| Crystal | Symmetry | Case | Theory | Result |
|---|---|---|---|---|
| ordered In0.4Al0.6N | #12 | +2% equibiaxial strain in (001) | r2SCAN | maximum first-shell Al–neighbour separation r_max 2.240 Å; strain along the (001) plane normal -1.570 % |
| Al12 Fe1 Ru3 | #38 | -0.75% equibiaxial strain in (001) | r2SCAN | maximum first-shell Al–neighbour separation r_max 2.559 Å; strain along the (001) plane normal 0.426 % |
| CdAl2O4 | Imma | +1.5% biaxial strain in the (001) plane | HSE06 | maximum first-shell Al–neighbour separation r_max 2.074 Å; strain along the (001) plane normal -1.319 % |
| Co2Ni3Cu2Al7 | Amm2 | - | r2SCAN | maximum first-shell Al–neighbour separation r_max 2.957 Å |
| Al3 Co1 Ni3 Pt1 | #38 | +0.5% equibiaxial strain in (010) | r2SCAN | maximum first-shell Al–neighbour separation r_max 2.798 Å; strain along the (010) plane normal -0.344 % |
| Al7 Nb2 Ni2 Ta1 | #8 | +2% equibiaxial strain in (100) | r2SCAN | maximum first-shell Al–neighbour separation r_max 3.046 Å; strain along the (100) plane normal -1.097 % |
| Al1 Ga1 Se3 | #36 | +1.2% equibiaxial strain in (010) | r2SCAN+D3(BJ) | maximum first-shell Al–neighbour separation r_max 2.661 Å; strain along the (010) plane normal -0.668 % |
| Al1 As6 Ga3 In2 | #21 | +1.5% equibiaxial strain in (001) | HSE06 | maximum first-shell Al–neighbour separation r_max 2.477 Å; strain along the (001) plane normal -1.434 % |
| InAlPSb | P21/m | -1% biaxial strain in the (001) plane | r2SCAN | maximum first-shell Al–neighbour separation r_max 2.517 Å; strain along the (001) plane normal 0.645 % |
| Al5 Y4 Zn1 | #38 | uniaxially strained by +1% along [100] | r2SCAN | maximum first-shell Al–neighbour separation r_max 2.669 Å; mean ε_trans -0.318 % |
| Ag3Au5Al6 | Amm2 | at 5 GPa | r2SCAN | maximum first-shell Al–neighbour separation r_max 3.392 Å; relative volume change -3.870 % |
| Al1 Bi1 O3 | #12 | -1% equibiaxial strain in (001) | r2SCAN | maximum first-shell Al–neighbour separation r_max 1.948 Å; strain along the (001) plane normal 1.075 % |
| Al1 Co3 Mn2 | #65 | - | PBEsol | maximum first-shell Al–neighbour separation r_max 2.842 Å |
| ordered Ga0.2Al0.8As0.2Sb0.8 | #44 | under an applied pressure of 1 GPa | r2SCAN | maximum first-shell Al–neighbour separation r_max 2.666 Å; relative volume change -1.651 % |
| Ga2Al3P5 | Cm | +0.75% uniaxial strain along [100] | r2SCAN | maximum first-shell Al–neighbour separation r_max 2.376 Å; mean ε_trans -0.149 % |
| ordered TiMo0.5W0.5Ag3Al3 | #69 | uniaxially strained by +1.2% along [010] | PBEsol | maximum first-shell Al–neighbour separation r_max 2.913 Å; mean ε_trans -0.408 % |
| Al5 Pd3 Ru3 Sn1 | #35 | +1% equibiaxial strain in (001) | r2SCAN | maximum first-shell Al–neighbour separation r_max 3.181 Å; strain along the (001) plane normal -0.812 % |
| Al2 As1 Bi1 H2 Rb2 | #6 | uniaxially strained by -1.6% along [010] | HSE06 | maximum first-shell Al–neighbour separation r_max 1.661 Å; mean ε_trans 0.401 % |
| Ag2 Al6 Mo1 Ni1 | #38 | uniaxially strained by -3% along [100] | r2SCAN | maximum first-shell Al–neighbour separation r_max 3.277 Å; mean ε_trans 1.043 % |
| Al1 Pt2 | #51 | +3% equibiaxial strain in (001) | r2SCAN | maximum first-shell Al–neighbour separation r_max 3.071 Å; strain along the (001) plane normal -2.212 % |
| BaCaAl4Se4Te4 | C222 | -0.75% uniaxial strain along [010] | r2SCAN | maximum first-shell Al–neighbour separation r_max 2.654 Å; mean ε_trans 0.153 % |
| ordered NiAl0.5In0.5 | #51 | - | r2SCAN | maximum first-shell Al–neighbour separation r_max 2.945 Å |
| Al5 Co2 Cu1 Pt1 Ru1 | #8 | uniaxially strained by -1.5% along [010] | r2SCAN | maximum first-shell Al–neighbour separation r_max 3.042 Å; mean ε_trans 0.456 % |
| In2GaAlN4 | Imm2 | - | HSE06 | maximum first-shell Al–neighbour separation r_max 1.934 Å |